According to r²SCAN+U, trigonal CrTbTeO6 (space group #163) (remark: 4f moments left out) has a site magnetic moment (max.) of 2.43 Bohr magnetons, a saturation magnetization of 0.00 T and a min(E_non-FM) − EFM of -5 meV per magnetic atom.
At the DFT (r2SCAN) level, GdFe2Ge2 (space group I4/mmm) (remark: the magnetic order is undecided) shows a site magnetic moment (max.) of 7.07 Bohr magnetons, a saturation magnetization of 1.71 T, a magnitude of the spin polarisation P at the Fermi energy of 5 % and a min(E_non-FM) − EFM of 3 meV per magnetic atom.
According to DFT (r2SCAN), tetragonal CuLa4 (space group #87) has a site magnetic moment (max.) of 0.10 Bohr magnetons, a saturation magnetization of 0.00 T, a magnitude of the spin polarisation P at the Fermi energy of 0.00 % and a min(E_non-FM) − EFM of -15 meV per magnetic atom.
According to DFT (r2SCAN), CaFeO4 (space group I41/a) has a site magnetic moment (max.) of 1.26 Bohr magnetons, a saturation magnetization of 0.00 T and a min(E_non-FM) − EFM of -14 meV per magnetic atom.